{"compound": "am-InGaZnO4", "system": "O atom (bonded to 1 In, 1 Ga and 1 Zn; 2.87 Å from the defect) at interstitial H (charge -1; as H on metal; nearest metals Ga at 1.6 Å, Ga at 2.1 Å, Zn at 3.3 Å, In at 3.3 Å and Ga at 3.3 Å)", "method": "LAK on r2SCAN geometries", "remark": "such values missed their lab check; a learned potential made the glass; usually not the lowest form at this charge", "quadrupole coupling C_Q of ¹⁷O [MHz]": 4.55}